DFT results

crystal & system & method & remark & result \\
\hline
a-InGaZnO$_4$ with OH coverage of 6.9 nm⁻² & surface Zn atom (bonded to 4 O; 2.6 Å below the adsorbate-free surface's top heavy atom) beside the adsorbed product of the step O-H* + O-AlEt2* → (O)2AlEt* + C2H6 (earlier: AlEt3 monomer binds at O-H and loses Et as C2H6), adsorbed at an areal density of 0.86/nm² & HSE06 ΔSCF on r2SCAN+rVV10 geometries & its lab check passed, but had no case like this; one small patch, and a learned potential made the glass; the surface is metastable, as it has a lower form; the product may have lower forms & Zn 2p3/2 binding energy shift relative to the substrate peak 0.11 eV \\
(3OH + H$_2$O)/GaN(0001) with one adsorbate on each top-layer Ga & Zn atom (in C2H5Zn; bonded to C, and to 3 O of the surface) of the adsorbed product of the step O-H* + ZnEt2 → O-ZnEt* + C2H6, adsorbed at an areal density of 0.95/nm² & PBEsol ΔSCF on r2SCAN+rVV10 geometries & not checked against measurements; the slab has an unscreened polarization field; the surface is metastable, as it has a lower form; the product may have lower forms & ΔBE of Zn 2p3/2 vs. 2-fold C-coordinated Zn in gas-phase Zn(C2H5)2 -2.49 eV \\
clean C54-TiSi$_2$(001) slab & Zn atom (bonded to 2 C, and to 2 Si and 2 Ti of the surface) of intact adsorbed ZnMe2, adsorbed at an areal density of 0.64/nm² & r2SCAN ΔSCF on r2SCAN+rVV10 geometries & not checked against measurements; the thin slab distorts; the surface is metastable, as it has a lower form & core-level Zn 2p3/2 binding-energy shift (relative to Zn bonded to 2 C in gaseous ZnMe2, after adding the adsorbate-free surface's work function) -3.38 eV; initial-state part of the Zn 2p3/2 shift (relative to Zn bonded to 2 C in gaseous ZnMe2, after adding the adsorbate-free surface's work function) 0.29 eV; final-state (screening) part of the Zn 2p3/2 shift (relative to Zn bonded to 2 C in gaseous ZnMe2, after adding the adsorbate-free surface's work function) -3.67 eV \\
(0001)-oriented wurtzite-phase ZnO, surface-hydroxylated to 5.6 bridging OH groups/nm² & surface Zn atom (bonded to 4 O; 1.4 Å below the adsorbate-free surface's top heavy atom; one of 3 alike) beside intact adsorbed SiMe2(NMe2)2, adsorbed at an areal density of 0.92/nm² & HSE06 ΔSCF on r2SCAN+rVV10 geometries & its lab check passed, but had no case like this; the slab has an unscreened polarization field; the slab's own field lowers the top's lines by roughly 0.2 eV against the substrate's; a bond of the surface opens & Zn 2p3/2 binding energy shift relative to the substrate peak 0.26 eV \\
zinc-blende ZnS(110) at one H$_2$S per top Zn, of which 1/3 have split into SH and H & surface Zn atom (bonded to 3 S, and to N of the adsorbate; 2.0 Å below the adsorbate-free surface's top heavy atom) beside reacted aniline (bonded to the surface, from which H2S came loose), adsorbed at an areal density of 0.82/nm² & PBEsol ΔSCF on r2SCAN+rVV10 geometries & its lab check passed, but had no case like this; the surface is metastable, as it has a lower form; other products may be lower & Zn 2p3/2 binding energy shift relative to the substrate peak 0.18 eV \\
hydroxylated ($\bar{1}$11) face of monoclinic-phase HfO$_2$ bearing 2.3 terminal and 2.3 bridging OH groups per square nanometer & Zn atom (bonded to 2 C, and to O and Hf of the surface) of intact adsorbed ZnMe2, adsorbed at an areal density of 0.76/nm² & HSE06 ΔSCF on r2SCAN+rVV10 geometries & not checked against measurements & core-level Zn 2p3/2 binding-energy shift (relative to Zn bonded to 2 C in gaseous ZnMe2) -1.86 eV \\
hydroxylated SnO$_2$(110) surface of rutile carrying 4.7 terminal plus 4.7 bridging OH per nm² & Zn atom (in HOZn; bonded to O, and to 2 O of the surface) of the adsorbed product of the step O-ZnEt* + H2O → O-Zn(OH)* + C2H6 (earlier: ZnEt2 binds at O-H and loses Et as C2H6), adsorbed at an areal density of 0.78/nm² & r2SCAN ΔSCF on r2SCAN+rVV10 geometries & not checked against measurements; the product may have lower forms & ΔBE of Zn 2p3/2 vs. 2-fold C-coordinated Zn in gas-phase Zn(C2H5)2 -0.94 eV; initial-state part of the Zn 2p3/2 shift (relative to Zn bonded to 2 C in gaseous ZnEt2) -0.38 eV; final-state (screening) part of the Zn 2p3/2 shift (relative to Zn bonded to 2 C in gaseous ZnEt2) -0.56 eV \\
Si(100)-(2×1), with one Cl on each dimer atom & Zn atom (in CH3Zn; bonded to C, and to Cl of the surface) of reacted ZnMe2 (split into CH3ClZn (with Cl from the slab, with no bond to the surface) and CH3 (on Si)), coverage 0.85 per nm² & r2SCAN ΔSCF on r2SCAN+rVV10 geometries & not checked against measurements; other products may be lower & core-level Zn 2p3/2 binding-energy shift (relative to Zn bonded to 2 C in gaseous ZnMe2) -0.18 eV; initial-state part of the Zn 2p3/2 shift (relative to Zn bonded to 2 C in gaseous ZnMe2) 0.97 eV; final-state (screening) part of the Zn 2p3/2 shift (relative to Zn bonded to 2 C in gaseous ZnMe2) -1.15 eV \\